Calculated properties

Calculations on the reaction of Ti(CH3O)2I2 with CH3OH to form Ti(CH3O)3I and HI in the gas phase with ωB97M-V//ωB97X-D3(BJ) (remark: this method missed its lab check on transition metals' reaction enthalpies) yield an enthalpy of reaction at 298 K of -2.0 kJ/mol, a ΔG of reaction at 100 °C and 1 bar of 4.8 kJ/mol, a ΔG of reaction at 200 °C and 1 bar of 6.9 kJ/mol, a ΔG of reaction at 300 °C and 1 bar of 8.8 kJ/mol and a ΔG of reaction at 400 °C and 1 bar of 10.7 kJ/mol. Calculations on B on C's site next to Be on Si's site in 4H-SiC (space group P63mc) (4H polytype, charge 0, spin 1/2, on the hexagonal site of Si and the quasi-cubic site of C, about Cs symmetry, nucleus: Si with 4 C at 1.86 to 1.90 Å, 3.68 Å from the atom with the most spin, mean of 2 alike) with DD-PBE0 on HSE06 geometries (remark: this charge is never the stable one; probably depends on the cell's size) yield a Voronoi atomic spin population ρ of 0.002 electrons. With LAK on r2SCAN geometries, we obtain for an O atom (bonded to 1 In and 2 Ga; to 3 Ga without the defect; 2.06 Å from the defect) at an O vacancy holding one H (charge +1; as H on metal; the missing O was bonded to 1 In and 2 Ga; nearest metals Ga at 1.7 Å, In at 2.2 Å, Ga at 2.8 Å, Ga at 3.0 Å and Ga at 3.3 Å) in amorphous ternary oxide containing indium and gallium in a mole ratio of 1 to 5 (remark: such values missed their lab check; a learned potential made the glass; includes a lasting rearrangement of the glass) a ¹⁷O QCC (C_Q) of 5.19 MHz. Calculations on an O atom (bonded to 2 In and 2 Zn at 2.06 to 2.20 Å) in non-crystalline In–Ga–Zn oxide with [In]:[Ga]:[Zn] = 2:1:2 (defect-free quenched configuration #5) with LAK on r2SCAN geometries (remark: such values missed their lab check; a learned potential made the glass) yield a ¹⁷O QCC (C_Q) of 3.00 MHz.